Simulation summary

[transition-state theory on HSE06-D3(BJ)//r2SCAN+rVV10] amorphous SiO2 with 4.1 OH per nm², reaction O-[C5H10F3Si]* + HfCl4 → O-HfCl3* + [C5H10F3Si]Cl at a full inhibitor layer of (dimethylamino)dimethyl(3,3,3-trifluoropropyl)silane (bound by SiMe2(C2H4CF3)(NMe2) + H* → SiC5H10F3* + C2H7N; 2.1 per nm²), less one molecule per cell,, 1.45 nm² cell, gas at 10 Pa (remark: not checked against measurements; one patch of a glass that a learned potential made; the slab has a lower form; with estimated vibrations): decadic logarithm of the rate coefficient in s⁻¹ for reaction out of the adsorbed state at 250 °C = 0.5
[transition-state theory on optB88-vdW//r2SCAN+rVV10] clean cobalt (0001) surface, reaction Ru(tmm)(CO)3 → Ru(tmm)(CO)2* + CO* (Ru(tmm)(CO)3 = tricarbonyl(trimethylenemethane)ruthenium) at a full inhibitor layer of butanal (bound by butanal → C4H7O* + ½ H2; 6.1 per nm²), less one molecule per cell,, 1.47 nm² surface unit cell, gas-phase pressure of 10 Pa (remark: not checked against measurements; from a constrained structure, not a true saddle; the inhibitors move aside, over an unknown barrier; the reference layer relaxed to a lower form; the top may be a constrained point on the way into the layer; with estimated vibrations): decadic logarithm of the rate coefficient in s⁻¹ for reaction out of the adsorbed state at 250 °C = -13.8
[transition-state theory on rev-vdW-DF2//r2SCAN+rVV10] amorphous Si3N4 with 4.3 NH2 and 4.3 NH per nm², reaction N-H* + HfCp(NMe2)3 → N-Hf(C5H5)(NMe2)2* + HNMe2 (HfCp(NMe2)3 = (cyclopentadienyl)tris(dimethylamido)hafnium) at a full inhibitor layer of octylphosphonic acid (bound by OctPO3H2 + NH2* → PC8H18O3* + NH3; 4.3 per nm²), less one molecule per cell,, 1.16 nm² cell, gas at 10 Pa (remark: not checked against measurements; from a constrained structure, not a true saddle; its edge-sharing tetrahedra may be unusually reactive; one patch of a glass that a learned potential made; the reference layer relaxed to a lower form; the slab has a lower form; with estimated vibrations): decadic logarithm of the rate coefficient in s⁻¹ for reaction out of the adsorbed state at 250 °C = -53.0
[transition-state theory on rev-vdW-DF2//r2SCAN+rVV10] rutile SnO2(110) bearing 4.7 on-top (terminal) OH and 4.7 bridging OH per square nanometre, reaction O-[C3H9Si]* + MoO2Cl2 → O-MoOCl2(O[C3H9Si])* at a full inhibitor layer of (dimethylamino)trimethylsilane (bound by SiMe3(NMe2) + H* → SiC3H9* + C2H7N; 2.3 per nm²), less one molecule per cell,, 1.29 nm² surface unit cell, gas-phase pressure of 10 Pa (remark: not checked against measurements; a structure isn't fully relaxed; from a constrained structure, not a true saddle; sensitive to the slab's thickness; with estimated vibrations): decadic logarithm of the rate coefficient in s⁻¹ for reaction out of the adsorbed state at 400 °C = 0.0
[transition-state theory on rev-vdW-DF2//r2SCAN+rVV10] clean tungsten (110) surface, reaction Ta(NtBu)(NMe2)3 → Ta(NtBu)(NMe2)2* + NMe2* (Ta(NtBu)(NMe2)3 = (tert-butylimido)tris(dimethylamido)tantalum) at a full inhibitor layer of aniline (bound by aniline → C6H6N* + ½ H2; 2.7 per nm²), 1.48 nm² surface unit cell, gas-phase pressure of 10 Pa (remark: not checked against measurements; the inhibitors move aside, over an unknown barrier; with estimated vibrations): decadic logarithm of the rate coefficient in s⁻¹ for reaction out of the adsorbed state at 250 °C = -5.5
[transition-state theory on optB88-vdW//r2SCAN+rVV10] bare cubic TaN(100), distorted, reaction Hf(NMe2)4 → Hf(NMe2)3* + NMe2* (Hf(NMe2)4 = tetrakis(dimethylamido)hafnium) at a full inhibitor layer of aniline (bound by aniline → C6H6N* + ½ H2; 3.9 per nm²), less one molecule per cell,, 1.54 nm² surface unit cell, gas-phase pressure of 10 Pa (remark: not checked against measurements; a structure isn't fully relaxed; an upper limit; from a constrained structure, not a true saddle; its electronic state is in doubt; the ideal slab's distortion is peculiar to this cell; the true top may be higher; with estimated vibrations): decadic logarithm of the rate coefficient in s⁻¹ for reaction out of the adsorbed state at 250 °C = -22.7
[transition-state theory on rev-vdW-DF2//r2SCAN+rVV10] Mo(110) with a (2×1) overlayer of 0.5 ML O in threefold hollow sites, reaction Hf(NMe2)4 → HfC6H18N3* + C2H6N* (Hf(NMe2)4 = tetrakis(dimethylamido)hafnium) at a full inhibitor layer of aniline (bound by aniline → C6H6N* + ½ H2; 3.9 per nm²), less one molecule per cell,, 1.82 nm² surface unit cell, gas-phase pressure of 10 Pa (remark: not checked against measurements; from a constrained structure, not a true saddle; the inhibitors move aside, over an unknown barrier; the top may be a constrained point on the way into the layer; with estimated vibrations): decadic logarithm of the rate coefficient in s⁻¹ for reaction out of the adsorbed state at 250 °C = -12.3
[transition-state theory on optB88-vdW//r2SCAN+rVV10] bare Cu(111), reaction RuO4 → RuO3* + O* at a full inhibitor layer of butyltrihydroxysilane (bound by Si(nBu)(OH)3 → SiC4H11O3* + ½ H2; 5.4 per nm²), 1.48 nm² cell, gas at 10 Pa (remark: not checked against measurements; a higher saddle may lie on the way; from a constrained structure, not a true saddle; the inhibitors move aside, over an unknown barrier; the reference layer relaxed to a lower form; with estimated vibrations): decadic logarithm of the rate coefficient in s⁻¹ for reaction out of the adsorbed state at 250 °C = -17.6
[transition-state theory on rev-vdW-DF2//r2SCAN+rVV10] bare NiAl(110) surface, reaction Hf(NEtMe)4 → Hf(NEtMe)3* + NEtMe* (Hf(NEtMe)4 = tetrakis(ethylmethylamido)hafnium), 0.92 nm² surface unit cell, gas-phase pressure of 10 Pa (remark: this method missed its lab check on sticking probabilities; crowded by its periodic images): decadic logarithm of the rate coefficient in s⁻¹ for reaction out of the adsorbed state at 250 °C = 7.5
[transition-state theory on optB88-vdW//r2SCAN+rVV10] clean ruthenium (0001) surface, reaction Co(CO)3(NO) → Co(CO)3* + NO* at a full inhibitor layer of (dimethylamino)trimethylsilane (bound by SiMe3(NMe2) → SiC5H14N* + ½ H2; 1.9 per nm²), 1.57 nm² surface unit cell, gas-phase pressure of 10 Pa (remark: not checked against measurements; from a constrained structure, not a true saddle; the inhibitors move aside, over an unknown barrier; the rate leaves out the wait in a deeper state, so may be far too fast; the top may be a constrained point on the way into the layer; with estimated vibrations): decadic logarithm of the rate coefficient in s⁻¹ for reaction out of the adsorbed state at 250 °C = 5.2
[transition-state theory on optB88-vdW//r2SCAN+rVV10] a-HfO2 (6.7 OH/nm²), reaction O-H* + ZrCp(NMe2)3 → O-Zr(C5H5)(NMe2)2* + HNMe2 (ZrCp(NMe2)3 = (cyclopentadienyl)tris(dimethylamido)zirconium) at a full inhibitor layer of butanethiol (bound by BuSH + OH* → C4H9S* + H2O; 3.3 per nm²), 1.19 nm² surface unit cell, gas-phase pressure of 10 Pa (remark: not checked against measurements; a surface atom is drawn up, over an unknown barrier; from a constrained structure, not a true saddle; one patch of a glass that a learned potential made; with estimated vibrations): decadic logarithm of the rate coefficient in s⁻¹ for reaction out of the adsorbed state at 250 °C = -5.9
[transition-state theory on optB88-vdW//r2SCAN+rVV10] amorphous MoO3 with 4.1 × 10¹⁴ OH/cm² (model of Mo native oxide), reaction MoCl5 → MoCl4* + Cl* at a full inhibitor layer of butylphosphonic acid (bound by BuPO3H2 + OH* → PC4H10O3* + H2O; 3.4 per nm²), 1.46 nm² surface unit cell, gas-phase pressure of 10 Pa (remark: not checked against measurements; a lower path may exist; a structure isn't fully relaxed; from a constrained structure, not a true saddle; may be too low, as electrons probably enter the slab's coarsely sampled conduction band; one patch of a glass that a learned potential made; with estimated vibrations): decadic logarithm of the rate coefficient in s⁻¹ for reaction out of the adsorbed state at 400 °C = 7.2
[transition-state theory on optB88-vdW//r2SCAN+rVV10] bare TiN(100) surface, reaction Mo(cht)(CO)3 → C10H7MoO3* + H* (by C-H scission, on the surface's metal atoms; Mo(cht)(CO)3 = tricarbonyl(cycloheptatriene)molybdenum) at a full inhibitor layer of acetylacetone (enol) (bound by Hacac → C5H7O2* + ½ H2; 3.4 per nm²), less one molecule per cell,, 1.78 nm² surface unit cell, gas-phase pressure of 10 Pa (remark: not checked against measurements; an unconfirmed saddle; with estimated vibrations): decadic logarithm of the rate coefficient in s⁻¹ for reaction out of the adsorbed state at 250 °C = -8.0
[transition-state theory on rev-vdW-DF2//r2SCAN+rVV10] product state of O-H* + RuCp2 → O-Ru(C5H5)* + CpH on amorphous Al2O3 with 7.2 OH per nm², reaction Ru(C5H5)* + H2 → RuH* + CpH, 1.11 nm² surface unit cell, gas-phase pressure of 10 Pa (remark: not checked against measurements; a bond of the adsorbed molecule is much longer than in the gas; a lower path may exist; one patch of a glass that a learned potential made; the slab has a lower form; with estimated vibrations): decadic logarithm of the rate coefficient in s⁻¹ for reaction out of the adsorbed state at 250 °C = 1.2
[transition-state theory on HSE06-D3(BJ)//r2SCAN+rVV10] (0001)-oriented hexagonal La2O3 with a hydroxyl-terminated surface carrying 10.0 OH sites per nm², reaction O-H* + HfCl4 → O-HfCl3* + HCl, 1.20 nm² surface unit cell, gas-phase pressure of 10 Pa (remark: r2SCAN+rVV10 missed its lab check on sticking probabilities; a higher saddle may lie on the way; includes a rearrangement of the surface; other bonds change too; the saddle may be that of another motion; the slab has a lower form; the surface has many forms, and lower ones may exist): decadic logarithm of the rate coefficient in s⁻¹ for reaction out of the adsorbed state at 250 °C = 0.7
[transition-state theory on rev-vdW-DF2//r2SCAN+rVV10] Si0.5Ge0.5(100), with OH on each dimer's Si and H on its Ge, on alternate sides of the row, reaction Ge-H* + MoOCl4 → Ge-Cl* + MoHOCl3, 1.22 nm² cell, gas at 10 Pa (remark: this method missed its lab check on sticking probabilities; an electron probably moves on adsorption; one random arrangement of the alloy; with estimated vibrations): decadic logarithm of the rate coefficient in s⁻¹ for reaction out of the adsorbed state at 250 °C = 2.8